r²SCAN gives tetragonal LuNi2Si3 in I4/mmm (remark: the magnetic order is undecided) a net spin moment of 0.00 μ_B/atom. PBEsol predicts that tetragonal OScSn in P4/nmm has a shear modulus G of 34 GPa and a Young's modulus of 89 GPa. the study of a defect (r²SCAN, against HSE06's band edges, with one trapped carrier's self-interaction removed) gives Tl at the Cd position (Tl_Cd) in tetragonal As4CdMgSi2 in I-4 an E_f(defect) at E_F = (E_V + E_C)/2 for the most favorable chemical potentials of 0.54 eV and a ΔH_f of the defect at E_F = E_VBM + E_g/2 on its energetically preferred site, in its most favorable growth limit of 0.54 eV. r²SCAN+rVV10 predicts that the (131) surface of HfGe2 in Cmcm has a surface energy γ of 1.44 J m-2. r²SCAN gives cubic Ni4ScSn in F-43m a bulk modulus B_0 of 167 GPa. r²SCAN+rVV10 predicts that hexagonal GeTi2 in P6_3/mmc has a mean specific surface energy of the Wulff polyhedron of 2.01 J m-2, an area fraction of the dominant facet family in the Wulff shape of 46 %, an equilibrium crystal shape (ECS) flatness of 1.041, an elongation of the equilibrium morphology of 1, a sphericity of the Wulff shape of 0.94 and a formation energy of a 5 nm nanoparticle of -0.384 eV atom⁻¹. r²SCAN predicts that BaRh2Ge2 in I4/mmm has a volume per atom of 21.4 Å^3/atom. HSE06 gives rhombohedral Mg4O5V in R-3m a theoretical E_g (direct) of 3.44 eV.